Simulation summary

Crystal & Space group & Functional & Transverse wave speed cT in a polycrystalline solid [km/s] & Debye characteristic temperature from elastic data [K] \\
\hline
Co₂PdPtNi₅ & #8 & SevenNet-0 (machine-learned potential) & 2.438 & 358.2 \\
Ta₅VRhNi & #25 & r2SCAN meta-GGA & 2.703 & 356.2 \\
TaMo₇W & #44 & SevenNet-0 (machine-learned potential) & 1.605 & 214.8 \\
Zr₄Ti₂NbBi & #38 & PET-OMat-S (machine-learned potential) & 1.535 & 186.7 \\
Ti2WCr3 & P4/mmm & r2SCAN meta-GGA & 2.813 & 386.2 \\
Ga4PBiSb2 & P-42m & r2SCAN meta-GGA & 2.441 & 268.1 \\
Gd₃Ag₃SiGe₂ & #174 & SevenNet-0 (machine-learned potential) & 1.879 & 226.5 \\
BeHg2Te3 & Cmc21 & DFT (PBEsol) & 1.635 & 176.4 \\
BeCd₃HgS₅ & #1 & SevenNet-0 (machine-learned potential) & 1.946 & 227.6 \\
Co4Ru2NiPdCu6 & Amm2 & MACE-MPA-0 (machine-learned potential) & 2.776 & 400.7 \\
MgBeCdSe₃ & #9 & SevenNet-l3i5 (machine-learned potential) & 2.161 & 249.6 \\
MgCd3Ta2Pd18 & I4mm & MACE-MPA-0 (machine-learned potential) & 2.262 & 298.7 \\
CoNi₅Al₉ & #146 & MEAM (force field) & 3.455 & 476.7 \\
Rb₃K₂CuAsP & #160 & PET-OMat-S (machine-learned potential) & 1.874 & 192.7 \\
PbCd2HgSe4 & I-42m & r2SCAN meta-GGA & 0.848 & 91.00 \\
Au₁₂Zn₃Cu & #229 & PET-OMat-S (machine-learned potential) & 1.084 & 142.7 \\